Calculated properties

LDA predicts that Nd-doped, O-deficient tetragonal HfO₂ (P42/nmc) with Nd on 6.25% of cation sites and compensating vacancies on 1.56% of O sites (εxx = εyy = +2% referred to the polar phase's (111) plane, this phase's own lowest-energy orientation, one SQS realization, Hf₃₀Nd₂O₆₃) (remark: the same calculation in r2SCAN+rVV10 missed its lab check; the tetragonal cell is distorted, and is tetragonal only on average) has a mean static dielectric constant at fixed strain of 29.4, a clamped out-of-plane static dielectric constant, with the fourfold axis tilted about 55° from the normal of 23.8, a lowest principal low-frequency permittivity at constant strain, electronic plus ionic of 22.3, an intermediate principal static κ at fixed strain of 28.5 and a maximum principal value of the clamped static dielectric tensor (constant strain) of 37.6.
RPBE//rev-vdW-DF2 predicts that the reaction CH3C(CH2)(CH3)N* → CH3C(CH3)N* + CH2* on Mo(111) has a transition-state energy relative to the adsorbed reactant of 0.56 eV.
r2SCAN+rVV10 predicts that an antiparallel bilayer of ZrS2 on GaSe with its upper layer shifted 7/12 of the cell's long diagonal from AbbA AcB stacking (sites lettered from the bottom, anions in capitals, strained to a common lattice, AbbA BaC is at 1/3) (remark: not checked against measurements) has an E_rel (reference stacking: AbbA BaC) of -1.54 meV per unit cell, an interlayer distance between facing atomic planes of 3.197 Å and a Δφ (electrostatic potential in vacuum, above minus below) of -68.1 mV.
r²SCAN gives a H interstitial defect next to a C dopant on a Si site in α-quartz silica in No. 154 (net charge -1 e) (remark: such values missed their lab check) an initial-state O 1s core-level binding energy shift relative to the pristine crystal for an atom 4.1 Å from the defect center of -1.38 eV, an initial-state Si 2p core-level binding energy shift relative to the pristine crystal for an atom 4.3 Å from the defect center of -0.87 eV, an initial-state O 1s core-level binding-energy shift relative to the perfect crystal (single atom 4.5 Å from the defect center, lower value of the 2 inequivalent sites at that distance) of -1.41 eV, an initial-state ΔEB(O 1s) w.r.t. perfect crystal (one atom at r = 4.5 Å from defect center, higher-valued of 2 site types at this r) of -0.95 eV and an initial-state Si 2p core-level binding energy shift relative to the pristine crystal for an atom 5.9 Å from the defect center of -0.88 eV.
HSE gives O-vacancy defect in an a-In-Ga-O film composition of In:Ga = 1:1 (atomic) (simulation cell of 180 atoms, sample ID 6) (remark: a learned potential made the glass; not checked against measurements) a long-range diffusion barrier relative to the most stable site, q = +2 of 1.49 eV.
r2SCAN+rVV10 gives an unsupported (100) nanosheet comprising 6 cationic layers of orthorhombic Pca21-HfO₂ (bulk P along [001], HCl surface density of 2 per 25 Å² on each of the two faces) (remark: not checked against measurements; sensitive to the arrangement of H) an absolute vacuum-level difference between the two surfaces of 0.00 eV and an IE shift vs. bare film (from bulk Ev, avg. of both faces) of 0.77 eV.
ωB97X-D3(BJ) gives the gas-phase addition MoO2(acac)2 + H2 → MoH(O)(acac)2(OH) (acac: acetylacetonate) a Hirshfeld charge q_Mo in reactant 1 of 0.93 e, a length of the H-H bond of the second reactant that undergoes reaction of 0.76 Å and a Mayer bond order of the reactive hydrogen–hydrogen bond in reactant 2 of 1.00.
r2SCAN + Boltzmann transport predicts that Heusler LiAg₂In (remark: this method missed its lab check) has a resistivity due to electron-phonon scattering at 295 K of 7.35 μΩ·cm, a resistivity due to electron-phonon scattering at 373 K of 9.38 μΩ·cm and a resistivity due to electron-phonon scattering at 673 K of 17.1 μΩ·cm.
r²SCAN gives an unsupported (10-10) film with a thickness of 1.77 nm, made of tungsten carbide (WC) in No. 187 (14 atomic planes, asymmetric terminations, upper face ending in C, 300 K, conduction in the [0001] direction, site-projected within atomic spheres) (remark: magnetic here, unlike the bulk, perhaps spuriously; functionals differ widely on its moments; another spin state competes) a proportion of the total ballistic conductance G_bal in atomic plane 13 from the top (a plane of carbon) of 2.9 % and a proportion of the total ballistic conductance G_bal in atomic plane 14 from the top (a plane of tungsten) of 44.1 %.
HSE predicts that a Co interstitial defect in zinc-blende Si₀.₅Ge₀.₅ (alloy with ordered site occupancies, energetically preferred defect structure taken separately for each charge) (remark: the spin is unsure; not checked against measurements) has an isotropic elastic dipole in charge state 0 (positive for lattice expansion) of 2.8 eV.
CCSD(T)-corrected RPA+rSE//r2SCAN+rVV10 gives AlCl₃ on amorphous Si₃N₄ with fluorine at 4.3 per nm² and NH at 4.3 per nm² (adsorbed as the whole molecule, 0.86 per square nanometre) (remark: not checked against measurements; one small patch, and a learned potential made the glass; counts from the monomer, though the vapour can be largely dimers; the surface is metastable, as it has a lower form) an adsorption energy (negative if bound) of -1.67 eV.
GGA-PBEsol predicts that RbIn₄ in No. 139 (r2SCAN-relaxed structure) has a G/A (ballistic) across (001) of 0.227 ×10¹⁵ S/m², a G/A (ballistic) across (100) of 0.420 ×10¹⁵ S/m², a G/A (ballistic) across (110) of 0.395 ×10¹⁵ S/m², a G/A (ballistic) across (101) of 0.406 ×10¹⁵ S/m² and a G/A (ballistic) across (111) of 0.389 ×10¹⁵ S/m².